Simulation summary

Calculations on the gas-phase abstraction SiH2I2 + CH3 → SiHI2 + CH4 with ωB97X-D3(BJ) yield a ΔS‡ (298 K, 1 bar, doublet path, vs. separated reactants) of -112.6 J/(mol K) and a zero-point energy of the doublet transition state relative to the separated reactants of 1.0 kJ/mol.

With LAK with a full core hole on r2SCAN geometries, we obtain for an O atom (neighbours Ga at 1.84 Å (which has 4 O), Ga at 1.84 Å (4 O), Zn at 2.03 Å (4 O); 3.77 Å from the defect) at an O vacancy (charge 0; the missing O was bonded to 1 In and 2 Ga; nearest metals Ga at 1.9 Å, In at 2.2 Å, Ga at 3.0 Å, In at 3.0 Å and Zn at 3.5 Å) in amorphous InGaZnO4 (1 eV broadening, energy scale calibrated to ZnO's measured peak) (remark: not checked against measurements; a learned potential made the glass; includes a lasting rearrangement of the glass) an oxygen K-edge photoabsorption cross section at peak 1 of 4 of 1.06 Mb, a X-ray absorption cross-section σ at the 2nd of 4 O K-edge peaks of 1.00 Mb, an O K-edge NEXAFS cross section at the 3rd of 4 maxima of 0.61 Mb and an O K-edge NEXAFS peak height (absolute cross section, 4th of 4 peaks) of 0.39 Mb.

With r2SCAN+rVV10, we obtain for H-saturated Si(110) (one H bonded to each top Si atom) after 2.4 HCl per nm² have been adsorbed (1.25 nm² cell) (remark: a rebuilt layer, which a real surface needn't reach; from a provisional projection) a mean ICOHP in the starting surface of the silicon–silicon back bonds that remain intact, surface Si subsequently bonded to 1 added H of -5.54 eV and a post-modification mean ICOHP of surviving Si-Si back bonds at surface Si bonded to 1 added H of -5.57 eV.

With r2SCAN+rVV10, we obtain for H2 adsorbed on bare Ru(10-10) slab (0.92 nm² cell) (remark: r2SCAN+rVV10's magnetism here may be an artefact; the adsorbed molecule has a nearly broken bond) a supercell dipole moment change due to adsorption, positive when the positive end points to the vacuum of 0.07 e Å, an adsorption-induced change in work function, ΔW of -0.13 eV, a shift in the adsorption energy due to zero-point vibrations of 0.07 eV and an entropy of adsorption in the harmonic approximation at 250 °C and 1 bar of -106 J/(mol K).

With ωB97M-V//ωB97X-D3(BJ), we obtain for gaseous CdCl2 (name: cadmium dichloride) an energy of the relaxed cation relative to the cation at the neutral geometry of -0.12 eV and a ΔE_relax (anion, neutral geometry → anion geometry) of -0.99 eV.

With optB88-vdW, we obtain for TiBr4 on clean C54-TiSi2(001) (coverage 0.64 per nm², intact) (remark: partly dissociated, with a bond stretched by over 18%; the thin slab distorts; the surface is metastable, as it has a lower form) a shortest bond length between an Ti atom of the adsorbate and an Si atom of the surface of 2.48 Å.

With CCSD(T)//ωB97X-D3(BJ), we obtain for the gas-phase dissociative electron attachment e⁻ + SiF3(NEtMe) → SiF3⁻ + NEtMe (remark: not checked against measurements) an E_th (thermochemical, 0 K) of 2.20 eV.

With LAK on r2SCAN geometries, we obtain for an O atom (bonded to 3 Ga; 3.23 Å from the defect) at an O vacancy (charge 0; the missing O was bonded to 3 Ga; nearest metals Ga at 1.5 Å, Ga at 1.6 Å, Ga at 2.2 Å, Ga at 3.4 Å and Ga at 3.5 Å) in amorphous Ga2O3 (remark: such values missed their lab check; a learned potential made the glass) a ¹⁷O quadrupole coupling C_Q (eQV_zz/h) of 4.66 MHz.

Calculations on a single H trapped at an O vacancy in amorphous In–Ga–O with an In:Ga cation ratio of 1:1 (charge -1, with H bonded to Ga at 1.69 Å, In at 2.03 Å, and 2.53 Å from the nearest O) with r2SCAN meta-GGA (remark: a learned potential made the glass; this method's wavenumbers just missed their lab check) yield a largest harmonic wavenumber of the hydrogen vibrations of 1584 cm^-1 and a Bader charge of the hydrogen atom of -0.49 e.

Calculations on an O atom (bonded to 3 Ga; 2.64 Å from the defect) at an O vacancy (charge +2; the missing O was bonded to 3 Ga; nearest metals Ga at 2.0 Å, Ga at 2.2 Å, Ga at 2.3 Å, Ga at 3.2 Å and Ga at 3.9 Å) in amorphous In-Ga oxide (In:Ga = 1:5) with r2SCAN meta-GGA (remark: not checked against measurements; a learned potential made the glass; without the cell's charged background, about 0.2 eV higher per unit of positive charge; with the core hole its sign may differ) yield an initial-state ΔBE(O 1s) vs. the O mean in the defect-free film of 0.81 eV and a change in the atom's initial-state O 1s binding energy on introducing the defect of 0.05 eV.

Calculations on the reaction O-H* + O-Zr(C5H5)(NMe2)2* → (O)2Zr(C5H5)(NMe2)* + HNMe2 (later ligand exchange; following O-H* + ZrCp(NMe2)3 → O-Zr(C5H5)(NMe2)2* + HNMe2; the grafted Zr is bonded to one O of the surface) on amorphous SiO2 with 4.1×10¹⁴ OH/cm² (1.45 nm² cell) with HSE06-D3(BJ)//r2SCAN+rVV10 (remark: not checked against measurements; one patch of a glass that a learned potential made) yield a ΔE to the non-interacting products (reaction energy) of 0.14 eV, a reaction energy with products still adsorbed of -0.38 eV and a product desorption energy of 0.52 eV.

With RPBE on rescaled r2SCAN geometries, we obtain for a freestanding 1.08 nm thick membrane with (010) surface orientation, made of PtSi [Pnma] (6 atomic layers) (remark: not checked against measurements) a per-atom excess energy E_exc vs. bulk (0 K) of 0.219 eV atom⁻¹ and an energy relative to bulk, normalised to the nominal surface area (T = 0 K) of 1.23 J/m2.